TiVO4 in Cmmm, (010) face, t_film = 6.6 Å
functional: GGA-PBE
mean distance to the nearest neighbour: 1.849 Å
distance between the film's outermost nuclei: 5.897 Å
shortest distance between two atoms: 1.781 Å

ScNbC2 in R-3m, (11-20) face, t_film = 9.5 Å
functional: GGA-PBEsol
mean distance to the nearest neighbour: 2.125 Å
distance between the film's outermost nuclei: 7.878 Å
shortest distance between two atoms: 2.034 Å

Ga6Te3SeS2, two-dimensional crystal
functional: GGA-PBE
mean distance to the nearest neighbour: 2.507 Å
height between the outermost atoms: 4.942 Å
lattice constant a: 6.796 Å
mean distance from Se to its 3 nearest neighbours: 2.563 Å
mean distance from S to its 3 nearest neighbours: 2.436 Å

Ga2AlAs3 in P3m1, (11-20) face, t_film = 4.0 Å
functional: r²SCAN
mean distance to the nearest neighbour: 2.388 Å
distance between the film's outermost nuclei: 2.482 Å
shortest distance between two atoms: 2.386 Å

RuPb2 in P42/mnm, (100) face, t_film = 10.1 Å
functional: GGA-PBEsol
mean distance to the nearest neighbour: 2.662 Å
distance between the film's outermost nuclei: 7.840 Å
shortest distance between two atoms: 2.608 Å

sodium iron arsenide in P4/nmm, (100) face, t_film = 7.7 Å
functional: GGA-PBEsol
remark: doubtful
mean distance to the nearest neighbour: 2.457 Å
distance between the film's outermost nuclei: 6.819 Å
shortest distance between two atoms: 2.240 Å

1T-titanium(IV) selenide in P-3m1, two-dimensional crystal, 1-layer-thick film
functional: rev-vdW-DF2
mean distance to the nearest neighbour: 2.554 Å
height between the outermost atoms: 3.103 Å
lattice constant a: 3.513 Å

CoNi in R-3m, (11-20) surface, 3.7 Å film
functional: GGA-PBEsol
mean distance to the nearest neighbour: 2.320 Å
distance between the film's outermost nuclei: 2.298 Å
shortest distance between two atoms: 2.255 Å

AgCuAs2S2 in Pmn21, (100) face, t_film = 3.9 Å
functional: GGA-PBE
mean distance to the nearest neighbour: 2.270 Å
distance between the film's outermost nuclei: 2.469 Å
shortest distance between two atoms: 2.205 Å

Mg4ZnO5 in I4/m, (110) surface, 18.9 Å film
functional: GGA-PBEsol
mean distance to the nearest neighbour: 2.056 Å
distance between the film's outermost nuclei: 18.09 Å
shortest distance between two atoms: 1.941 Å

HfSiC2 in P3m1, (11-20) face, t_film = 5.0 Å
functional: GGA-PBE
mean distance to the nearest neighbour: 1.949 Å
distance between the film's outermost nuclei: 3.638 Å
shortest distance between two atoms: 1.800 Å

CrB-type calcium monosilicide in Cmcm, (100) face, t_film = 6.7 Å
functional: GGA-PBEsol
mean distance to the nearest neighbour: 2.713 Å
distance between the film's outermost nuclei: 4.363 Å
shortest distance between two atoms: 2.365 Å

quartz (silicon(IV) oxide) in P3221, (0001) face, t_film = 5.5 Å
functional: GGA-PBEsol
mean distance to the nearest neighbour: 1.586 Å
distance between the film's outermost nuclei: 4.516 Å
shortest distance between two atoms: 1.530 Å

wurtzite CdTe in P63mc, (11-20) surface, 13.8 Å film
functional: r²SCAN
mean distance to the nearest neighbour: 2.801 Å
distance between the film's outermost nuclei: 11.99 Å
shortest distance between two atoms: 2.765 Å

D03 triiron silicide, (110) face, t_film = 5.9 Å
functional: GGA-PBEsol
mean distance to the nearest neighbour: 2.391 Å
distance between the film's outermost nuclei: 3.988 Å
shortest distance between two atoms: 2.377 Å

W4GaS8 in F-43m, (001) face, t_film = 4.9 Å
functional: GGA-PBE
mean distance to the nearest neighbour: 2.345 Å
distance between the film's outermost nuclei: 2.963 Å
shortest distance between two atoms: 2.335 Å

CoPd in P-6m2, (11-20) face, t_film = 6.6 Å
functional: GGA-PBEsol
mean distance to the nearest neighbour: 2.421 Å
distance between the film's outermost nuclei: 5.429 Å
shortest distance between two atoms: 2.292 Å

iron monoboride in Cmcm, (001) face, t_film = 7.4 Å
functional: GGA-PBEsol
mean distance to the nearest neighbour: 1.932 Å
distance between the film's outermost nuclei: 5.835 Å
shortest distance between two atoms: 1.780 Å

monoclinic cobalt diarsenide, (001) face, t_film = 5.3 Å
functional: GGA-PBEsol
mean distance to the nearest neighbour: 2.245 Å
distance between the film's outermost nuclei: 3.123 Å
shortest distance between two atoms: 2.220 Å

Mo3SeS5 in Cm, sheet, 2 layers
functional: PBE+D3(BJ)
mean distance to the nearest neighbour: 2.414 Å
height between the outermost atoms: 9.383 Å
mean spacing of the layers: 6.087 Å

cesium hexaiodotellurate(IV) in Fm-3m, (111) face, t_film = 6.7 Å
functional: GGA-PBEsol
mean distance to the nearest neighbour: 3.145 Å
distance between the film's outermost nuclei: 3.392 Å
shortest distance between two atoms: 2.938 Å

In3Ga2As3Sb2 in R3m, (11-20) surface, 6.5 Å film
functional: r²SCAN
mean distance to the nearest neighbour: 2.586 Å
distance between the film's outermost nuclei: 5.287 Å
shortest distance between two atoms: 2.417 Å

Ga2TeSe in P3m1, sheet, 2 layers
functional: PBE+D3(BJ)
mean distance to the nearest neighbour: 2.513 Å
height between the outermost atoms: 12.87 Å
mean spacing of the layers: 7.846 Å

ordered NiGe0.5Si0.5 in P21, (001) face, t_film = 9.2 Å
functional: GGA-PBEsol
mean distance to the nearest neighbour: 2.289 Å
distance between the film's outermost nuclei: 8.491 Å
shortest distance between two atoms: 2.187 Å